Computed values

isolated Zr⁰–Ag⁰ atom pair, lowest electronic state found, relative to the separate atoms; scalar-relativistic ωB97M-V (remark: not checked against measurements); interaction potential at an internuclear distance of 1.3 Å: 53.12 eV; interaction potential at an internuclear distance of 1.4 Å: 34.61 eV; interaction potential at an internuclear distance of 1.5 Å: 22.61 eV; interaction potential at an internuclear distance of 1.6 Å: 14.78 eV; interaction potential at an internuclear distance of 1.8 Å: 6.127 eV; interaction potential at an internuclear distance of 2 Å: 2.079 eV
Si(100)-(2×1), with one H on each dimer atom, etch step (*Ge)2(*GeH)SiF + HF(g) → (*Ge)2SiF2 + *GeH2 (HF breaking the Si-Ge dimer bond; Ge in place of three of the site's Si neighbours), 1.18 nm² cell; RPBE//r2SCAN+rVV10 (remark: not checked against measurements); E_ads before reaction (negative = bound): -0.05 eV; reaction energy from the separated reactants to the product: -0.83 eV